Computed values

Compound	Symmetry	Case	Method	Result
TaMoS₄ (tantalum molybdenum sulfide)	-	2D sheet	revPBE	calculated energy gap 0.00 eV
Y₂O₂Se	P3̄m1, trigonal	(112̄0)-oriented surface, 7.7 Å film	DFT (LDA)	CBM depth below vacuum 2.70 eV